We ran PBEsol on HSE06 geometries on Na_Mg–B_Mg in cubic magnesium oxide (MgO) in Fm-3m, #225 (charge +1, spin 1/2, about C1 symmetry, nucleus: Mg with 6 O at 2.02 to 2.12 Å, 2.11 Å from the atom with the most spin) (remark: the sign means little, as η is near 1) and found that its ²⁵Mg NQCC is 0.53 MHz.
When Mg on Hf's site next to interstitial Cu in monoclinic HfO2 in P21/c (charge 0, spin 1/2, about C1 symmetry, nucleus: Mg with 6 O at 2.01 to 2.33 Å and 1 Cu at 2.46 Å, part of the defect, 2.46 Å from the atom with the most spin) is calculated with r2SCAN on HSE06 geometries, the ²⁵Mg NQCC is 4.92 MHz and the N↑ − N↓ in the atom's Voronoi cell is -0.003 electrons.